Computed values

formula & system & functional & remark & result \\
\hline
free-standing wurtzite (P6_3mc) GaN(0001) slab with 7 cation layers & 2×2 supercell, 3 × (OH⁻ on the +P face, H⁺ on the −P face), 1 Y_Ga per 35 Å² cell in the middle layers & r²SCAN+rVV10 & not checked against measurements & average effective coordination number (ECN) of yttrium atoms 4.0; average length of the bonds formed by yttrium 2.156 Å; average Bader charge of Y 1.96 e; average change in bond vectors far from the dopants 0.02 Å \\
unsupported (111) nanosheet comprising 6 cationic layers of orthorhombic Pca21-HfO$_2$ & c polar, 90 Å² 1×2 cell, 2 × (OH⁻ on the P+ surface, H⁺ on the P− surface), 2 Y replacing Hf in the outermost cation layer at P+, 1 oxygen vacancy per cell & r²SCAN+rVV10 & not checked against measurements & average effective coordination number (ECN) of yttrium atoms 5.95; average length of the bonds formed by yttrium 2.310 Å; average Bader charge of Y 2.27 e; d$_{min}$(Y–Y) 7.22 Å; nearest oxygen vacancy–yttrium distance 3.63 Å; average change in bond vectors far from the dopants 0.00 Å \\